First-principles data

The solute element Sn at the (111)-oriented free surface of Co (Fm-3m) (Sn substituting for a surface-layer Co atom at the foot of the close-packed B-type step (triangular microfacet) on unreconstructed vicinal (332), terrace width 11.3 Å, one Sn per 7.3 Å of step) was studied in PBEsol, where its Sn magnetic moment equals 0.1 μ_B. Interstitial Sn (Sn_i) diffusion in RuSi (Pm-3m) was studied in r2SCAN, where its magnetic moment of the tin atom in the minimum-energy configuration equals 0 μ_B, its relaxation volume in the lowest-energy state equals 33.0 Å3, its minimum Sn-Ru distance in the ground state equals 2.64 Å and its minimum Sn-Si distance in the ground state equals 2.77 Å.